Simulation summary

formula; space group; system; theory; result
cubic Cr2Ru; No. 227; at 4.5 GPa; r²SCAN; density of states within about 0.2 eV of the Fermi level 0.734 states/eV per atom
orthorhombic ordered Si0.5Ge0.4Sn0.1; No. 44; -; HSE; theoretical band gap 0.7 eV
PtNi2In; I-4m2; -; r²SCAN; "density 12.68 g/cm³; mean distance to the nearest neighbour 2.699 Å; lattice constant a 3.839 Å; lattice constant c 7.591 Å; mean distance from the In site to its 12 nearest neighbours 2.705 Å"
rhombohedral Ge3Si6C; No. 160; -; mBEEF; density of states within about 0.2 eV of the Fermi level 0.033 states/eV per atom